BaTm2S4 (Pnma): theory against experiment

Density
- calculated, DFT-HSE06: 5.75 g/cm³
- calculated, DFT-r2SCAN: 5.74 g/cm³
- calculated, r2SCAN+rVV10: 5.82 g/cm³
- lab: 5.75 g/cm³ (CaFe2O4 type, X-ray density)